DFT results

Calculations on In0.3125Al0.6875N/GaN on GaN(0001) with HSE06 + SOC (remark: the electron barrier from the first layer into the second missed its lab check) yield a theoretical bandgap of In0.3125Al0.6875N of 3.204 eV.